ordered Ba0.5Ca0.5Se (space group P4/nmm) by HSE06 -> computed least direct gap 2.69 eV, computed band gap with spin-orbit coupling 2.55 eV, computed least direct gap with spin-orbit coupling 2.55 eV
Na2NiO3 (space group Fddd) by r2SCAN+U shifted to the HSE06 gap -> refractive index at 589 nm (along a) 2.60, refractive index at 589 nm (along b) 2.88, refractive index at 589 nm (along c) 2.89
Ba3O6Sb (space group P2_1/c) by r2SCAN -> resistivity times mean free path along worst axis 187 ×10⁻¹⁶ Ω m², spin polarisation of current -100 %
Cu2Ti2Zn (space group Cmmm) by r2SCAN -> mean Bader charge (Ti) 1.05 e, mean Bader charge (Cu) -0.68 e, mean Bader charge (Zn) -0.76 e
Mg2N4NbSc (space group P2/m) by r2SCAN -> elastic constant (C46) -42.0 GPa
AuCaLaPd (space group F-43m) by r2SCAN -> energy of formation -0.80 eV/atom
Ce5AcN6 (space group C2/m) by HSE06 -> computed band gap 0.00 eV
ErPdZn (space group P-62m) by r2SCAN -> interband ε2 (3 eV) 10, interband ε2 (5 eV) 5.6
CaLu2S4 (space group Pnma) by r2SCAN -> energy of formation -2.38 eV/atom
NH4Gd(C2O4)2·H2O (space group P2/c) by r2SCAN+rVV10 -> field gradient Vzz (N) 0.20 ×10²¹ V/m², field gradient's asymmetry (N) 0.11, quadrupole coupling size (N) 0.099 MHz, highest NQR line (N) 0.077 MHz, field gradient Vzz (Gd) -3.92 ×10²¹ V/m², field gradient's asymmetry (Gd) 0.59
AsCsCuK (space group P2_1/m) by r2SCAN+rVV10 -> volume 30.1 Å³/atom
AgBa4In2 (space group I4/mmm) by r2SCAN -> permittivity at 633 nm (ε1) -3.7, permittivity at 633 nm (ε2) 8.7
MnFe4 (space group I4/m) by r2SCAN -> elastic constant (C16) 41.4 GPa
MnGeO3 (space group C2/c) by r2SCAN+U -> electrons per atom (filled shells, O 2p) 5.1, band centre from the valence band top (filled shells, O 2p) -4.24 eV
CoPdRe6 (space group P-6m2) by r2SCAN -> field gradient Vzz (Pd) -1.76 ×10²¹ V/m², field gradient's asymmetry (Pd) 0.00, quadrupole coupling size (Pd) 28.0 MHz, highest NQR line (Pd) 8.40 MHz
Cu6F11O (space group P1) by r2SCAN -> nearest neighbours (Cu–O) 1.85 Å, nearest neighbours (Cu–F) 1.89 Å
ordered Mg0.2Zn0.8Se (space group P3m1) by r2SCAN -> electron density of states mass 0.15 m_e, effective density of conduction states at 300 K 1.4e+18 per cm³, distance to the next conduction band 0.26 eV, hole mass 1.2 m_e, hole density of states mass 1.6 m_e, effective density of valence states at 300 K 5.2e+19 per cm³
AsCTaTi (space group P-6m2) by r2SCAN -> nearest neighbours (Ti–C) 2.19 Å, nearest neighbours (Ta–C) 2.22 Å, nearest neighbours (Ti–As) 2.60 Å, nearest neighbours (Ta–As) 2.64 Å
Cd2Cs3F9Sr (space group P-3m1) by r2SCAN -> computed least direct gap 5.15 eV
Ir4NiSc5 (space group P4/mmm) by r2SCAN -> volume 16.4 Å³/atom
AlGe3Ru4 (space group P4/mmm) by r2SCAN (remark: metallic, and in good metals electrons carry most of the heat) -> bulk over shear modulus 3.54, longitudinal sound speed 5.64 km/s, transverse sound speed 2.56 km/s, mean sound speed 2.88 km/s, Debye temperature 361 K, minimum lattice thermal conductivity 1.1 W/(m K)
CuAu3 (space group I4/mmm) by r2SCAN -> interband ε2 (3 eV) 7.9, interband ε2 (5 eV) 4.6
AtMoS (space group F-43m) by r2SCAN+rVV10 -> nearest neighbours (Mo–S) 2.36 Å, nearest neighbours (Mo–At) 3.04 Å
Mn2IrPt9 (space group P4/mmm) by r2SCAN -> computed band gap with spin-orbit coupling 0.00 eV